With rev-vdW-DF2, we obtain for the band of the Si-O stretch of OH bonded to Si (the lower in wavenumber of 2 such; 3 modes per cell) at the reacting site before the step O-H* + HfCl4 → O-HfCl3* + HCl on α-quartz SiO2(10-10) with a vicinal silanol density of 7.6 nm⁻² (lateral cell size 1.3 nm²) an avg. bond length (stretching bonds) of 1.648 angstrom.